Simulation summary

Calculations on NiZnGe2O6 [P21/c, No. 14] with HSE06 yield a calculated minimum direct band gap of 3.77 eV. With HSE06, we obtain for RuTlCsCl6 [P312, No. 149] a calculated minimum direct band gap of 1.45 eV, a calculated energy gap including spin-orbit interaction of 1.23 eV and a calculated min. direct gap (incl. SOC) of 1.32 eV. With HSE06, we obtain for C15H10O6Zn [P2/c, No. 13] a calculated minimum direct band gap of 3.53 eV and a calculated energy gap including spin-orbit interaction of 3.53 eV. Calculations on Be2CaP2 [P-3m1, No. 164] with GW (G₀W₀@r2SCAN) yield a calculated minimum direct band gap of 2.61 eV, a quasiparticle renormalization factor Z at the VBM of 0.78 and a quasi-particle pole strength at the conduction band bottom of 0.79.